Calculated properties

O vacancy with added H near the amorphous HfO2/amorphous SiO2 interface (5.5 Å deep in a-HfO2, measured from interface 1) was studied in HISS (remark: one site in one model; the passivant doesn't stay bonded at the defect; the same calculation in HSE06 missed its lab check), where its transition level above valence band of amorphous HfO2 (+3/+1) equals 3.45 eV. interstitial O near the interface of amorphous HfO2 on amorphous Al2O3 (5.8 Å into the amorphous HfO2 from interface 1, bonded to 3 Hf + 1 O at charge +2, bonded to 4 Hf at charge -2) was studied in r²SCAN (remark: one site in one model; the glass itself may hold the carrier; the same calculation in HSE06 missed its lab check), where its transition level above valence band of amorphous HfO2 (+2/0) equals 0.25 eV.